Calculated properties

Formula; Space group; System; Theory; Result
CaCdF4; R-3m, #166; +1.5% isotropic strain within the (10-10) plane; PET-OMat-S (machine-learned potential); "ΔE vs. the undeformed cell 2.134 meV/atom; mean in-plane stress (negative in compression) 1.652 GPa"
ordered CdS0.5Se0.5; R3m, #160; (0001) plane strained biaxially by -3%, remaining dimensions unchanged; SevenNet-l3i5+D3(BJ) (machine-learned potential); "ΔE vs. the undeformed cell 18.87 meV/atom; mean in-plane stress (negative in compression) -3.949 GPa"
ordered Sc0.5In0.5N; Cm, #8; +2.4% shear deformation between [001] and [010]; GGA-PBE; "ΔE vs. the undeformed cell 1.081 meV/atom; τ 0.946 GPa"
InGaAl2Sb4; Pm; -1% uniaxial strain along [001]; PET-OMAD-S (machine-learned potential); "ΔE vs. the undeformed cell 0.653 meV/atom; longitudinal stress in uniaxial tension (+) or compression (−) -0.700 GPa"
Ge2N3Na; Cmc21, #36; -2.25% strain applied along the [010] axis; MACE-MPA-0 (machine-learned potential); "ΔE vs. the undeformed cell 3.565 meV/atom; longitudinal stress in uniaxial tension (+) or compression (−) -4.110 GPa"
Sb2Te3; -; two-dimensional (2D) nanosheet, biaxial in-plane strain ε = +3%; PBE+D3(BJ); "ΔE vs. the undeformed cell 12.47 meV/atom; mean normal membrane stress (tension positive) 2.121 N/m"
ordered AlSb0.25P0.25As0.5; Pm, #6; -1% isotropic strain within the (001) plane; PET-OMat-S (machine-learned potential); "ΔE vs. the undeformed cell 2.181 meV/atom; mean in-plane stress (negative in compression) -1.443 GPa"
ordered Cd0.5Zn0.5SnO3; R3, #146; (0001) plane strained biaxially by -2.4%, remaining dimensions unchanged; PET-OMAD-S (machine-learned potential); "ΔE vs. the undeformed cell 18.92 meV/atom; mean in-plane stress (negative in compression) -10.98 GPa"
Bi2S3; R-3m, #166; (0001) plane strained biaxially by +1.5%, remaining dimensions unchanged; r2SCAN+D3(BJ); "ΔE vs. the undeformed cell 4.140 meV/atom; mean in-plane stress (negative in compression) 1.730 GPa"
ordered W0.75Mo0.25Se2; P-6m2, #187; -2% isotropic strain within the (0001) plane; PBE+D3(BJ); "ΔE vs. the undeformed cell 12.12 meV/atom; mean in-plane stress (negative in compression) -4.978 GPa"
GaAlPAs; P3m1; +1% biaxial strain in the (0001) plane; GFN1-xTB (tight binding); "ΔE vs. the undeformed cell 1.940 meV/atom; mean in-plane stress (negative in compression) 1.366 GPa"
GeSi6Sn5; P3m1, #156; (0001) plane strained biaxially by -3%, remaining dimensions unchanged; PET-OMat-S+D3(BJ) (machine-learned potential); "ΔE vs. the undeformed cell 20.57 meV/atom; mean in-plane stress (negative in compression) -4.596 GPa"
Ba2Hf4O12PbSr; I4/mmm, #139; -2.4% strain applied along the [100] axis; GGA-PBE; "ΔE vs. the undeformed cell 6.295 meV/atom; longitudinal stress in uniaxial tension (+) or compression (−) -5.695 GPa"
SnTi6Zn; P-6m2, #187; +1% isotropic strain within the (11-20) plane; PET-OMAD-S (machine-learned potential); "ΔE vs. the undeformed cell 1.771 meV/atom; mean in-plane stress (negative in compression) 1.568 GPa"
PbHg2ZnTe4; Pmm2; +1% biaxial strain in the (001) plane, other dimensions held; GGA-PBEsol; "ΔE vs. the undeformed cell 1.579 meV/atom; mean in-plane stress (negative in compression) 0.774 GPa"
GaLiS2; P21, #4; +2.4% strain applied along the [100] axis; PET-OMAD-S (machine-learned potential); "ΔE vs. the undeformed cell 2.007 meV/atom; longitudinal stress in uniaxial tension (+) or compression (−) 1.333 GPa"
MoSeTe; P-6m2, #187; +1.5% strain applied along the [1-100] axis; optB88-vdW; "ΔE vs. the undeformed cell 2.039 meV/atom; longitudinal stress in uniaxial tension (+) or compression (−) 1.810 GPa"
HfN6Nb5; P-6m2, #187; +1.2% strain applied along the [11-20] axis; MACE-MPA-0 (machine-learned potential); "ΔE vs. the undeformed cell 2.205 meV/atom; longitudinal stress in uniaxial tension (+) or compression (−) 5.348 GPa"
HfNTi; Cmmm, #65; +3.6% strain applied along the [001] axis; PET-OMat-S (machine-learned potential); "ΔE vs. the undeformed cell 18.18 meV/atom; longitudinal stress in uniaxial tension (+) or compression (−) 11.30 GPa"
ice VIII (H2O); I41/amd; +1% biaxial strain in the (001) plane, other dimensions held; CHGNet 0.3.0+D3(BJ) (machine-learned potential); "ΔE vs. the undeformed cell 0.276 meV/atom; mean in-plane stress (negative in compression) 0.690 GPa"
HfO8SiTiZr; P2, #3; +1% isotropic strain within the (100) plane; DFT-LDA; "ΔE vs. the undeformed cell 1.637 meV/atom; mean in-plane stress (negative in compression) 2.269 GPa"
CsNaCl2; R-3m; +3% biaxial strain in the (0001) plane, other dimensions held; GGA-PBE; "ΔE vs. the undeformed cell 4.759 meV/atom; mean in-plane stress (negative in compression) 0.893 GPa"
Ge2InNa5; P21/m, #11; +1.6% [100] uniaxial strain, lateral dimensions fixed; MACE-MPA-0 (machine-learned potential); "ΔE vs. the undeformed cell 0.663 meV/atom; longitudinal stress in uniaxial tension (+) or compression (−) 0.459 GPa"
PtSiV; P63/mmc, #194; -1.5% isotropic strain within the (0001) plane; CHGNet 0.3.0 (machine-learned potential); "ΔE vs. the undeformed cell 1.883 meV/atom; mean in-plane stress (negative in compression) -1.206 GPa"